Calculated properties

compound; system; theory; remark; share of the named motion in the band [%]
clean p(2×2)-reconstructed Si(100) surface with asymmetric dimers; "band of the umbrella of CH3 bonded to C (mixed with the wag of CH2 bonded to C and N; 5 modes per cell) at the reacting site after the step Hf(NEtMe)4 → Hf(NEtMe)3* + NEtMe*, in-plane cell area of 1.2 nm²"; r²SCAN+rVV10; the product may have lower forms; 63